Calculated properties

hexagonal Au₂Cu₃In intermetallic (P-62m, No. 189) by r2SCAN -> ρ × λ parallel to the c axis 8.195 10⁻¹⁶ Ω m²
Cu2CdSiS2Se2 (Fmm2), at 2 GPa by PBEsol -> volume per atom 19.7 Å^3/atom